Computed values

As measured, V2O3 (R-3c) has a work function of 4.9 eV (average for clean surface). We ran PBEsol on the corundum-type V2O3(11-20) surface (film thickness 4.8 Å) (remark: doubtful) and found that its vacuum work function is 4.08 eV.
When the Ta2CN(1 1 0) surface (Cmc21, orthorhombic) (film thickness 12.4 Å) is calculated with r²SCAN+rVV10, the vacuum work function is 3.05 eV.